When YMg2Ru [Cmcm, orthorhombic] is calculated with r2SCAN meta-GGA (remark: metallic, and in good metals electrons carry most of the heat), the bulk modulus divided by modulus of rigidity is 2.28, the speed of longitudinal sound waves is 4.86 km/s, the shear-wave speed cs is 2.55 km/s, the average speed of sound is 2.86 km/s, the characteristic Debye temperature Θ is 307 K and the κL,min is 0.72 W/mK. When La2Rh5Si2 [P4/mmm] is calculated with r2SCAN meta-GGA, the bulk elastic modulus is 130 GPa. We ran r2SCAN+U on Ca4VF10 [C2/m, monoclinic] and found that its zz component of the V electric-field-gradient tensor in its principal axis system is -2.20 ×10²¹ V/m², its η of the EFG at V is 0.11, its absolute value of the nuclear quadrupole coupling constant of vanadium is 2.76 MHz and its highest zero-field quadrupole resonance frequency of the V nuclei is 0.591 MHz. We ran r2SCAN meta-GGA on Sc2NbB6 [P6/mmm, hexagonal] and found that its volume is 9.6 Å³/atom. When CuMg6ZnO8 [P4/mmm, tetragonal] is calculated with r2SCAN+U, the zz component of the Cu electric-field-gradient tensor in its principal axis system is 27.1 ×10²¹ V/m², the η of the EFG at Cu is 0.10, the absolute value of the nuclear quadrupole coupling constant of copper is 144 MHz, the highest zero-field quadrupole resonance frequency of the Cu nuclei is 72.1 MHz, the zz component of the Zn electric-field-gradient tensor in its principal axis system is -1.00 ×10²¹ V/m² and the η of the EFG at Zn is 0.30. We ran r2SCAN meta-GGA on Sc4MgPtCu2 [R-3m] and found that its number of electrons in occupied 3d states per Sc atom is 2.0, its occupied Sc 3d band center relative to the Fermi level is -1.86 eV, its number of electrons in occupied 5d states per Pt atom is 9.0, its occupied Pt 5d band center relative to the Fermi level is -4.05 eV, its number of electrons in occupied 3d states per Cu atom is 9.7 and its occupied Cu 3d band center relative to the Fermi level is -3.12 eV. We ran r2SCAN shifted to the HSE06 gap on NaSm3SiS7 [P6_3, hexagonal] (remark: 4f levels left out) and found that its direct absorption edge (α = 1 μm⁻¹) is 3.44 eV, its calculated absorption onset energy minus bandgap is 0.53 eV, its direct absorption edge (α = 10 μm⁻¹) is 3.80 eV, its α_dir(589 nm) is 0.00 per μm and its photovoltaic efficiency limit of a 0.5 μm film from direct optical transitions is 2.1 %. When Y2In3Ga3 [Pmmm] is calculated with r2SCAN meta-GGA, the average volume of yttrium atoms by Bader partitioning is 16.3 Å^3, the average volume of indium atoms by Bader partitioning is 24.9 Å^3 and the average volume of gallium atoms by Bader partitioning is 22.6 Å^3.